DFT results

Sn3Si5C8 (P3m1) (at 0.5 GPa) was studied in rev-vdW-DF2, where its density of states within about 0.4 eV of the Fermi level equals 0.188 states/eV per atom.

tetragonal ordered Hf₀.₅Ti₀.₅Sn₂Al₃ (I4̄2m) was studied in r²SCAN, where its formation energy equals -0.1 eV/atom.